First-principles data

compound  symmetry  method  result
strontium nickel silicide SrNi2Si2  I4/mmm  r2SCAN+rVV10  density of states within about 0.4 eV of the Fermi level 0.568 states/eV per atom
AlGa3N2AsSb  Pmm2  PBEsol  density of states within about 0.4 eV of the Fermi level 0.219 states/eV per atom; highest zone-centre vibration of the computed cell 482.0 cm⁻¹